Computed values

Task: estimate the r2SCAN result for NpN (neptunium nitride) (Fm3̄m, cubic) (remark: doubtful).
Answer: longitudinal speed of sound in a polycrystal 4.144 km/s, transverse speed of sound in a polycrystal 1.839 km/s and elastic Debye temperature 248.9 K

Q: What does PET-OMat-S (machine-learned potential) give for Ni₃SnS₄ (P4̄3m, cubic)?
A: The longitudinal speed of sound in a polycrystal is 3.601 km/s, the transverse speed of sound in a polycrystal is 1.873 km/s and the elastic Debye temperature is 240.1 K.

Q: What does PET-OMat-S (machine-learned potential) give for CrIr7 (Fm-3m)?
A: The longitudinal speed of sound in a polycrystal is 5.357 km/s, the transverse speed of sound in a polycrystal is 3.173 km/s and the elastic Debye temperature is 431.7 K.

Q: What does MACE-MPA-0 (machine-learned potential) give for CuCo₄Ti (F4̄3m, cubic) (on the lattice of TiCo4Pt)?
A: The longitudinal speed of sound in a polycrystal is 5.746 km/s, the transverse speed of sound in a polycrystal is 2.968 km/s and the elastic Debye temperature is 427.4 K.

Q: What does PET-OMat-S (machine-learned potential) give for Ni₃W (Pm3̄n, cubic)?
A: The longitudinal speed of sound in a polycrystal is 4.882 km/s, the transverse speed of sound in a polycrystal is 1.787 km/s and the elastic Debye temperature is 263.3 K.

Q: What does PBEsol give for ordered In₀.₈₇₅Al₀.₁₂₅P (Amm2, orthorhombic)?
A: The longitudinal speed of sound in a polycrystal is 5.021 km/s, the transverse speed of sound in a polycrystal is 2.728 km/s and the elastic Debye temperature is 311.2 K.

Q: What does PET-OMat-S (machine-learned potential) give for MoFe₃ (Pm3̄n, cubic) (on the lattice of CrFe3)?
A: The longitudinal speed of sound in a polycrystal is 6.147 km/s, the transverse speed of sound in a polycrystal is 3.068 km/s and the elastic Debye temperature is 451.2 K.

Q: What does PET-MAD-S 1.6 (machine-learned potential) give for ordered Sn₀.₂₅Ge₀.₁₂₅Si₀.₆₂₅ (Ima2, orthorhombic)?
A: The longitudinal speed of sound in a polycrystal is 5.561 km/s, the transverse speed of sound in a polycrystal is 3.141 km/s and the elastic Debye temperature is 361.0 K.

Task: estimate the MACE-MPA-0 (machine-learned potential) result for rock salt niobium monocarbide (Fm3̄m, cubic).
Answer: longitudinal speed of sound in a polycrystal 8.639 km/s, transverse speed of sound in a polycrystal 4.806 km/s and elastic Debye temperature 707.9 K
Experimentally, NbC (Fm-3m) has a Debye temperature of 761 K (NaCl type, calorimetric).

Task: estimate the PET-OMat-S (machine-learned potential) result for FeNi3S4 (P-43m).
Answer: longitudinal speed of sound in a polycrystal 4.039 km/s, transverse speed of sound in a polycrystal 2.082 km/s and elastic Debye temperature 270.3 K

Task: estimate the PBEsol result for Sr₂IrO₄ (distrontium iridium tetroxide) (P2/m, monoclinic).
Answer: longitudinal speed of sound in a polycrystal 4.845 km/s, transverse speed of sound in a polycrystal 2.661 km/s and elastic Debye temperature 347.0 K

Q: What does PBEsol give for NiCrHf₂ (P4/mmm, tetragonal) (on the lattice of Hf2CrPt)?
A: The longitudinal speed of sound in a polycrystal is 3.924 km/s, the transverse speed of sound in a polycrystal is 1.986 km/s and the elastic Debye temperature is 259.1 K.

Task: estimate the PBEsol result for TaGe₂ (tantalum digermanide) (I4/mmm, tetragonal).
Answer: longitudinal speed of sound in a polycrystal 5.473 km/s, transverse speed of sound in a polycrystal 3.417 km/s and elastic Debye temperature 446.0 K

Q: What does MACE-MPA-0 (machine-learned potential) give for BaBi2O4 (Fd-3m)?
A: The longitudinal speed of sound in a polycrystal is 4.109 km/s, the transverse speed of sound in a polycrystal is 1.908 km/s and the elastic Debye temperature is 234.9 K.

Q: What does SevenNet-l3i5 (machine-learned potential) give for Pd (palladium)?
A: The longitudinal speed of sound in a polycrystal is 4.554 km/s, the transverse speed of sound in a polycrystal is 2.156 km/s and the elastic Debye temperature is 289.9 K.
Experimentally, it has a longitudinal speed of sound of 4.57 km/s (ultrasonic), a transverse speed of sound of 1.958 km/s (298 K, quasi-isotropic) and a Debye temperature of 275 K (fcc, 298 K, calorimetric).

Q: What does SevenNet-0 (machine-learned potential) give for Ag₃LaO₄ (Pm3̄n, cubic)?
A: The longitudinal speed of sound in a polycrystal is 4.542 km/s, the transverse speed of sound in a polycrystal is 1.972 km/s and the elastic Debye temperature is 271.5 K.